DFT results

When YBO3 (Cmcm) is calculated with HSE06 hybrid DFT, the calculated min. direct gap is 7.14 eV, the calculated band gap with SOC is 7.10 eV, the density is 4.53 g/cc and the decomposition energy ΔEd (compound minus competing phases) is -93 meV/atom.